DFT results

compound & space group & functional & result \\
\hline
K$_{2}$MnTe$_{6}$U$_{2}$ & C2/m, #12 & r²SCAN+rVV10 & site moments (Mn) 4.47 μB; site moments (U) 2.27 μB \\
Cs$_{2}$F$_{6}$MgV & Fm-3m, #225 & r²SCAN+U & site moments (V) 2.35 μB \\
Cl$_{4}$F$_{2}$K$_{2}$Pu & C2/m, #12 & r²SCAN+rVV10 & site moments (Pu) 3.46 μB \\
CaCrMg$_{14}$O$_{16}$ & Pmmm, #47 & r²SCAN+U & site moments (Cr) 3.17 μB \\
F$_{4}$H$_{2}$Np & P2/m, #10 & r²SCAN+rVV10 & site moments (Np) 2.60 μB \\
BaINiO$_{6}$ & P312, #149 & r2SCAN & site moments (Ni) 0.86 μB \\
Ni$_{5}$Rh$_{6}$Ru & Cmmm, #65 & r2SCAN & site moments (Ru) 0.66 μB \\
Cs2AmF8 & I4/mmm & r2SCAN & site moments (Am) 3.20 μB; site moments (F) -0.07 μB \\